Computed values

unsupported (001) nanosheet comprising 3 cationic layers of orthorhombic Pca21-HfO$_{2}$, polar axis c, with 2 H2O taken up on each face and 1 × (H⁺ taken off on the positive face and H⁺ added on the negative face) per 26 Å² cell by r²SCAN+rVV10 (remark: not checked against measurements) => mean bond length of O bound to 3 cations (at the polarization's negative face) 2.09 Å, mean Bader charge of O bound to 3 cations (at the polarization's negative face) -1.31 e, mean bond length of O bound to 4 cations (at the polarization's negative face) 2.18 Å, mean Bader charge of O bound to 4 cations (at the polarization's negative face) -1.34 e, mean bond length of OH bound to 1 cation (at the polarization's negative face) 2.14 Å, mean Bader charge of OH bound to 1 cation (at the polarization's negative face) -0.69 e
t-ZrO$_{2}$ (101) slab in vacuum (P42/nmc, 6 cation layers), indexed on a 3.6 × 3.6 × 5.2 Å cell, bare by r²SCAN+rVV10 (remark: not checked against measurements) => mean bond length of O bound to 3 cations (at the surface) 2.24 Å, mean Bader charge of O bound to 3 cations (at the surface) -1.34 e, mean bond length of O bound to 4 cations (at the surface) 2.21 Å, mean Bader charge of O bound to 4 cations (at the surface) -1.34 e
freestanding ($\bar{1}$01)-oriented monoclinic Hf$_{0.5}$Zr$_{0.5}$O$_{2}$ (P21/c) thin film with a thickness of 8 cation layers, Hf and Zr in alternate planes, with 4 H2O taken up on each face per 35 Å² cell by r²SCAN+rVV10 (remark: not checked against measurements) => mean bond length of O bound to 3 cations (at the surface) 2.09 Å, mean Bader charge of O bound to 3 cations (at the surface) -1.30 e, mean bond length of OH bound to 1 cation (at the surface) 2.10 Å, mean Bader charge of OH bound to 1 cation (at the surface) -0.69 e, mean bond length of OH bound to 2 cations (at the surface) 2.15 Å, mean Bader charge of OH bound to 2 cations (at the surface) -0.69 e
unsupported (11$\bar{2}$0) nanosheet of 10 cation layers taken from the wurtzite polymorph of ZnO (P6_3mc), with 3 H2O taken up on each face per 29 Å² cell by r²SCAN+rVV10 (remark: not checked against measurements) => mean bond length of O bound to 3 cations (at the surface) 1.92 Å, mean Bader charge of O bound to 3 cations (at the surface) -1.27 e, mean bond length of OH bound to 1 cation (at the surface) 1.95 Å, mean Bader charge of OH bound to 1 cation (at the surface) -0.66 e, mean bond length of OH bound to 3 cations (at the surface) 2.04 Å, mean Bader charge of OH bound to 3 cations (at the surface) -0.65 e